{"compound": "m-HfO2", "system": "Mn at the Hf position (Mn_Hf), charge -1, spin 2, about C1 symmetry, nucleus: O with 1 Mn at 1.88 Å and 2 Hf at 2.05 to 2.12 Å, 1.88 Å from the atom with the most spin", "method": "HSE06", "net p spin on the atom (in its PAW sphere) [electrons]": -0.016}
{"compound": "CO3²⁻ binding to [In(H2O)6]³⁺ in water to give [In(HCO3)(OH)(H2O)4]⁺ with release of H2O", "system": "ligand, in any protonation state: carbonate", "method": "ωB97M-V/SMD//B3LYP-D4 with 12 explicit outer waters plus a DLPNO-CCSD(T) correction found without them", "remark": "the same calculation in ωB97M-V/SMD missed its lab check; the method's mean absolute error on like measurements is 2.3 log units", "log10 of the binding constant at 25 °C": 14.5}
{"compound": "amorphous Ga-Zn oxide (Ga:Zn = 1:5)", "system": "Zn atom (with a share of the trapped electrons; neighbours O at 1.95, 2.09 and 2.10 Å; nearest metal Zn at 2.46 Å; 3.05 Å from the defect) at interstitial H (charge -1; as a hydroxyl; nearest metals Zn at 2.5 Å, Zn at 2.6 Å, Zn at 2.7 Å, Zn at 3.0 Å and Zn at 3.0 Å)", "method": "HSE06 on r²SCAN geometries", "remark": "such values missed their lab check; a learned potential made the glass; it may ionize in a larger cell; metals trap two of the electrons, and in HSE06 such forms are almost never as stable as charge +1", "quadrupole coupling C_Q of ⁶⁷Zn [MHz]": -17.4, "field-gradient asymmetry η": 0.77}
{"compound": "low quartz (SiO2)", "system": "As at the O position (As_O), M_tot = 0 μ_B at q = +3, M_tot = 1 μ_B at q = +2", "method": "HSE06", "remark": "it has rearranged away from the named sites; an unsure charge correction; a lower state was found; such barriers missed their lab check, and real ones can be far lower", "classical capture barrier from the configuration-coordinate curves (hole capture at charge +2) [eV]": 0.04, "Marcus capture barrier (hole capture at charge +2) [eV]": 0.05}
{"compound": "all-amorphous HfO2-on-InGaZnO4 stack", "system": "Ga atom (bonded to 3 O at 1.80 to 1.82 Å and 1 F at 1.88 Å; bonded to the added F; 3.3 Å into the amorphous InGaZnO4 from the interface) at an O vacancy with added F (charge +1; 2.6 Å into the amorphous InGaZnO4 from the interface) in a stack", "method": "r²SCAN ΔSCF on HSE06 geometries", "remark": "atoms' shifts narrowly missed their lab check; one small model of the interface; includes a wider rearrangement of the stack", "core-level Ga 2p binding-energy shift (relative to the mean line inside the amorphous InGaZnO4 without the defect) [eV]": 0.77}
{"compound": "gas-phase reaction BMe2(NHiPr) → BMe2 + NHiPr", "method": "a collision-limit estimate on r²SCAN-D4//PBE0-D3(BJ)", "remark": "not checked against measurements", "log10 of an upper bound on the high-pressure rate constant in s⁻¹ (200 °C)": -35.9, "log10 of an upper bound on the high-pressure rate constant in s⁻¹ (300 °C)": -26.0, "log10 of an upper bound on the high-pressure rate constant in s⁻¹ (400 °C)": -19.0}
{"compound": "bare (110) face of molybdenum", "system": "reaction HCOOH → O2CH* + H* (by O-H scission), A = 1.12 nm² per cell", "method": "optB88-vdW//r²SCAN+rVV10", "remark": "not checked against measurements", "reaction energy (from the separated reactants to the adsorbed products, with the surface annealed) [eV]": -2.84}
{"compound": "CCC* on Si-terminated TiSi(210) (cell axes b < c < a)", "method": "r²SCAN+rVV10//rev-vdW-DF2", "remark": "the same calculation in rev-vdW-DF2 missed its lab check", "formation energy (against CH4(g) and H2(g)) [eV]": 5.49}
{"compound": "H/Si(100)-(2×1) at one H per dimer atom", "system": "reaction Si2H6 → SiH2(SiH3)* + H* (opening one of the surface's Si-Si bonds), A = 1.18 nm² per cell", "method": "rev-vdW-DF2//r²SCAN+rVV10", "remark": "not checked against measurements", "reaction energy (from the separated reactants to the adsorbed products) [eV]": -0.37}
{"compound": "adsorbate-free Cu (111) facet", "system": "O atom (bonded to 2 H, and to Cu of the surface) of intact adsorbed H2O, adsorbed at a surface density of 1.14 × 10¹⁴ per cm²", "method": "r²SCAN ΔSCF on r²SCAN+rVV10 geometries", "remark": "not checked against measurements", "core-level O 1s binding-energy shift (relative to O bonded to 2 H in gaseous H2O, after adding the adsorbate-free surface's work function) [eV]": -1.82, "initial-state part of the O 1s shift (relative to O bonded to 2 H in gaseous H2O, after adding the adsorbate-free surface's work function) [eV]": 1.95, "final-state (screening) part of the O 1s shift (relative to O bonded to 2 H in gaseous H2O, after adding the adsorbate-free surface's work function) [eV]": -3.77}
{"compound": "amorphous In-Zn oxide (In:Zn = 1:3)", "system": "O atom (bonded to 1 In and 3 Zn; 2.94 Å from the defect) at an O vacancy holding one H (charge +1; as H on metal; the missing O was bonded to 2 In and 2 Zn; nearest metals Zn at 1.8 Å, Zn at 2.3 Å, In at 2.5 Å, In at 2.6 Å and Zn at 2.8 Å)", "method": "r2SCAN", "remark": "such values missed their lab check; a learned potential made the glass", "quadrupole coupling C_Q of ¹⁷O [MHz]": -2.38, "field-gradient asymmetry η": 0.77}
{"compound": "excess Pb atom in non-crystalline Al2O3", "system": "Fermi level at the middle of the band gap", "method": "DD-PBE0 on r²SCAN geometries", "remark": "not checked against measurements; a learned potential made the glass", "most stable charge state [e]": 2}
{"compound": "GaAs", "space_group": "F-43m, #216", "system": "sheared along [001] on (110), cell otherwise free to relax", "method": "r2SCAN", "distance between the Ga-As neighbours that the load stretches most (at 0% shear strain) [Å]": 2.455, "distance between the Ga-As neighbours that the load stretches most (at 1.4% shear strain) [Å]": 2.463, "distance between the Ga-As neighbours that the load stretches most (at 3.5% shear strain) [Å]": 2.476, "distance between the Ga-As neighbours that the load stretches most (at 7% shear strain) [Å]": 2.499, "distance between the Ga-As neighbours that the load stretches most (at 10.5% shear strain) [Å]": 2.525, "distance between the Ga-As neighbours that the load stretches most (at 14% shear strain) [Å]": 2.557}
{"compound": "TiO2:La,F (rutile, 1 La_Ti + 1 F_O in 8 f.u.)", "system": "lowest-energy configuration found, relaxed to zero stress, space group P1, parent rutile axes with a ≤ b", "method": "PBEsol", "remark": "the same calculation in PBEsol on the r2SCAN+rVV10 structure missed its lab check; the rutile cell is partly reconstructed", "optical permittivity along a": 5.43, "optical permittivity along b": 5.40, "optical permittivity along c": 6.25}
{"compound": "third transition state in the aqueous cleavage of the Si-N bond of Si(NH2)2-NH in the ring Si(NH2)2NH(SiH2NH)3 (a cluster model of silicon nitride) by HF", "system": "3 further explicit waters, etchant at 1 mol/L, associative path; at this point: H transfer", "method": "B3LYP-D4/C-PCM", "Si-N distance (bond to the leaving group) [Å]": 1.889, "magnitude of the imaginary frequency [cm-1]": 999}
{"compound": "Langmuir–Hinshelwood step H2* + F* → HF* + H* on Si-terminated Mo3Si(110)", "method": "r²SCAN+rVV10//rev-vdW-DF2", "remark": "the same calculation in rev-vdW-DF2 missed its lab check", "activation barrier from the separately adsorbed reactants [eV]": 1.26}
{"compound": "reaction TaH2F2(g) + e⁻ → TaHF2(g) + H⁻(g)", "method": "B2GP-PLYP-D3(BJ)//ωB97X-D3(BJ)", "remark": "not checked against measurements; a ground state's spin is unsure", "thermochemical threshold energy at 0 K [eV]": 2.48}
{"compound": "Al on Si's site in a stack of amorphous SiO2 between Mo(110) electrodes with 1.8 more O per nm²", "system": "3.2 Å from the electrode's outer plane at interface 1, in the amorphous SiO2, at a site bonded to 4 O, 8.9×10¹³ per cm²", "method": "LAK", "remark": "one site in one model; includes a wider rearrangement of the stack; only its sign was checked against measurements", "shift of the electron barrier (positive if the effective work function rises) [eV]": 0.25}
{"compound": "wurtzite GaN", "space_group": "P63mc", "system": "O on N's site next to a vacancy of Ga, charge 0, spin 1, about Cs symmetry, nucleus: Ga with 4 N at 1.92 to 1.95 Å, 1.92 Å from the atom with the most spin, mean of 2 alike, the lower in isotropic coupling's size of 2 such", "method": "r²SCAN on HSE06 geometries", "remark": "the ground state is unsure", "quadrupole coupling eQVzz/h of ⁶⁹Ga [MHz]": 10.3, "net spin on the atom (in its Voronoi cell) [electrons]": -0.006}
{"compound": "MoO(OH)* → MoO2* + H* on the Si-terminated tetragonal MoSi2(112) surface", "method": "harmonic transition-state theory on r²SCAN+rVV10//rev-vdW-DF2", "remark": "the same calculation in rev-vdW-DF2 missed its lab check on barriers", "log10 of the forward rate constant in s⁻¹ (200 °C)": 1.8, "log10 of the forward rate constant in s⁻¹ (300 °C)": 3.6, "log10 of the forward rate constant in s⁻¹ (400 °C)": 4.9, "log10 of the backward rate constant in s⁻¹ (300 °C, per site at unit coverages)": -3.3}
{"compound": "wurtzite ZnO with Li on 16.7% of the cation sites and Y on 16.7% of the cation sites", "system": "stress-free, one quasi-random Zn32Li8Y8O48 cell, single domain", "method": "PBEsol", "remark": "the same calculation in r2SCAN+rVV10 missed its lab check", "piezoelectric constant d33 [pm/V]": 20.9, "piezoelectric constant d31 [pm/V]": -9.2, "piezoelectric constant d15 [pm/V]": -11.3, "piezoelectric constant d33,f of a clamped film (along c) [pm/V]": 10.72}
{"compound": "Li3Pb", "space_group": "Fm-3m", "system": "r2SCAN structure", "method": "LAK", "ballistic conductance per area (across the (001) plane) [×10¹⁵ S/m²]": 0.578, "ballistic conductance per area (across the (110) plane) [×10¹⁵ S/m²]": 0.586, "ballistic conductance per area (across the (111) plane) [×10¹⁵ S/m²]": 0.592}
{"compound": "amorphous 1:2:1 indium-gallium-zinc oxide", "system": "O atom (bonded to 2 In and 2 Zn; 3.28 Å from the defect) at an O vacancy holding one H (charge +1; as H on metal; the missing O was bonded to 1 In, 2 Ga and 1 Zn; nearest metals Zn at 1.9 Å, In at 2.0 Å, Ga at 2.4 Å, Ga at 2.9 Å and Ga at 3.2 Å)", "method": "r2SCAN", "remark": "not checked against measurements; a learned potential made the glass; includes a lasting rearrangement of the glass; without the cell's charged background, about 0.2 eV higher per unit of positive charge; with the core hole its sign may differ", "initial-state O 1s binding-energy shift (relative to its element's mean in the defect-free film) [eV]": -0.12, "initial-state O 1s binding-energy shift (relative to the same atom without the defect) [eV]": -0.15}
{"compound": "free pair of neutral hafnium and bismuth atoms", "system": "lowest-energy state found, with respect to the isolated atoms", "method": "scalar-relativistic PBE0", "remark": "not checked against measurements; lacks spin-orbit coupling, which matters here", "interaction energy (1.2 Å apart) [eV]": 147.6, "interaction energy (1.3 Å apart) [eV]": 98.22, "interaction energy (1.4 Å apart) [eV]": 65.84, "interaction energy (1.5 Å apart) [eV]": 44.17, "interaction energy (1.6 Å apart) [eV]": 29.39, "interaction energy (1.8 Å apart) [eV]": 12.14}
{"compound": "gas-phase ion-pair formation e⁻ + TiF4(SMe2) → TiF4⁻ + Me2S⁺ + e⁻", "method": "ωB97M-V//ωB97X-D3(BJ)", "remark": "not checked against measurements", "thermochemical threshold energy at 0 K [eV]": 7.33}
{"compound": "hydrogen-terminated 4H-SiC(0001) surface", "system": "reaction CH4(g) + H* → CH3* + H2(g) (exchange with a surface group; the two bonds swap partners) at a surface Si atom, A = 0.98 nm² per surface cell", "method": "transition-state theory on RPBE//r²SCAN+rVV10", "remark": "not checked against measurements", "log10 of the rate of crossing the barrier in s⁻¹ (from the gas at 1 Torr, per free site, 1100 °C)": -10.2, "log10 of the rate of crossing the barrier in s⁻¹ (from the gas at 1 Torr, per free site, 1350 °C)": -8.0, "log10 of the rate of crossing the barrier in s⁻¹ (from the gas at 1 Torr, per free site, 1600 °C)": -6.3}
{"compound": "ZrO2 glass", "system": "one He atom, bottleneck of one cell, ring = 4 Zr + 4 O, d(bottleneck center–nearest atom) = 1.54 Å in the unperturbed host, guest–host d_min = 1.93 Å for He···O", "method": "transition-state theory on r²SCAN+rVV10", "remark": "not checked against measurements; a learned potential made the glass; bonds of the glass change; uncertain by an order of magnitude or more; a real film may be far more permeable", "log10 of the permeability in mol/(m s Pa) (that cell's, dilute gas, 25 °C)": -53.5, "log10 of the permeability in mol/(m s Pa) (that cell's, dilute gas, 200 °C)": -38.8, "log10 of the permeability in mol/(m s Pa) (that cell's, dilute gas, 400 °C)": -31.3}
{"compound": "β-Sn (433) twin GB", "method": "r2SCAN", "remark": "r2SCAN puts another bulk phase lower; a lower structure may exist; may depend on the cell's size; the boundary is a wide layer", "shortest Sn-Sn distance [Å]": 2.89}
{"compound": "an adlayer of CH3 on Al/Rh-terminated RhAl(110)", "system": "1.01 nm² cell", "method": "optB88-vdW//rev-vdW-DF2", "remark": "not checked against measurements; the surface itself rearranges; a forced packing, past saturation; may be far too high, as forms that rebuild the surface were set aside", "mean adsorption energy per adsorbate (negative if bound) (12.9 per nm²) [eV]": -0.95}
{"compound": "bare α-Al2O3(0001)", "system": "ordered monolayer of C6H6O (R-OH → RO* + H*, R = phenyl, H* on a surface anion)", "method": "BEEF-vdW on rev-vdW-DF2 geometries", "remark": "this kind of calculation missed its lab check", "packing density with the lowest energy per molecule (out of 2.56, 3.41 and 5.11) [molecules/nm²]": 3.41}
{"compound": "shorted Al0.67Sc0.33N thin-film capacitor (wurtzite structure, (0001) orientation) with WN(0001) electrodes terminated by tungsten", "system": "8-cation-layer monodomain film, minority cations ordered in zigzag chains, sharp interfaces, NiAs-structure WN electrodes strained to the film lattice", "method": "r²SCAN+rVV10", "remark": "not checked against measurements", "out-of-plane zero-field polarization of the structure in the film's middle (counted from the layered hexagonal structure) [μC/cm²]": 111.6, "electric displacement field in the film's middle [μC/cm²]": 114.3, "out-of-plane strain in the film's middle (relative to the bulk at the same in-plane lattice) [%]": 0.6, "mean out-of-plane polar cation-anion offset in the bulk [Å]": 0.50}
{"compound": "amorphous 5:1:6 indium-gallium-zinc oxide", "system": "In atom (bonded to 5 O; 3.45 Å from the defect) at interstitial H (charge -1; as H on metal; nearest metals Zn at 1.6 Å, Zn at 1.7 Å, In at 2.7 Å, In at 3.4 Å and Ga at 3.6 Å)", "method": "HSE06 on r²SCAN geometries", "remark": "such values missed their lab check, which had only other elements; a learned potential made the glass; usually not the lowest form at this charge; includes a lasting rearrangement of the glass", "quadrupole coupling C_Q of ¹¹⁵In [MHz]": 385}